DFT results

compound; space group; method; ε_inf
KZnAs; P63/mmc; r²SCAN; 8.27